{"compound": "thermal ALD of Cu on Cu(111) from Cu(hfac)2, then HCOOH", "system": "doses: 10 Pa for 2 s then 100 Pa for 10 s, with 5 s purges, hfac: hexafluoroacetylacetonate", "method": "a mean-field microkinetic model on optB88-vdW//rev-vdW-DF2 (worse than guessing on published processes)", "remark": "this model missed its lab check; the precursor already loosens a ligand as it lands; the model has no sink for the precursor's carbon, so any that stays limits growth; no sign that the precursor is stable; the window has gaps", "highest temperature of the ALD window (scanned from 50 to 400 °C) [°C]": 400}
{"compound": "Rh(100) surface under thermal ALD of Rh with Rh(CH₂CHCH₂)₃, O₂ and H₂ supplied in turn", "system": "doses: 10 Pa for 2 s then 100 Pa for 10 s then 100 Pa for 10 s, with 5 s purges", "method": "a mean-field microkinetic model on r2SCAN+rVV10//rev-vdW-DF2 (worse than guessing on published processes)", "remark": "this model missed its lab check; the precursor already loosens a ligand as it lands; the model has no sink for the precursor's carbon, so any that stays limits growth; no sign that the precursor is stable; saturation is unsure, as dense layers rebuild the surface", "highest temperature of the ALD window (scanned from 50 to 400 °C) [°C]": 400}